Within DFT (r2SCAN), Al6Sb5As (Pm) (+3% uniaxial strain along [100]) is found to have a harmonic mean of the directional hole effective masses of 0.202 mₑ.
ScGe2SbTe5 (P3m1) (+0.75% (0001) biaxial strain) was studied in DFT (r2SCAN), where its harmonic mean of the directional hole effective masses equals 0.086 mₑ.
PbMgSSe (R3m) was studied in DFT (PBEsol), where its harmonic mean of the directional hole effective masses equals 0.608 mₑ.
Within DFT (r2SCAN), Mg2Cd4Se3Te3 (P3m1) is found to have a harmonic mean of the directional hole effective masses of 0.338 mₑ.